{"compound": "mercuric phosphide", "space_group": "Pn-3m, cubic", "method": "DFT (PBE)", "density of states within about 0.2 eV of the Fermi energy [states/eV per atom]": 0.452}
{"compound": "ordered PbS0.5Se0.5", "system": "sheet", "method": "DFT (PBE)", "lowest zone-centre optic mode frequency (negative when imaginary) [cm-1]": 29.15}